| crystal | symmetry | case | functional | electron affinity (EA) [eV] |
|---|---|---|---|---|
| TiMoN₂O₂ (001) | C2/m | 6.3 Å thick film | optB88-vdW | 5.08 |